First-principles data

We ran rVV10 on an I<sub>S</sub> center in orthorhombic LuSBr (No. 59) (on 1 of 8 sublattice sites) and found that its theoretical largest energy gap near the Fermi level is 2.496 eV and its theoretical ε(lowest unoccupied) − ε(highest occupied) is 0.000 eV.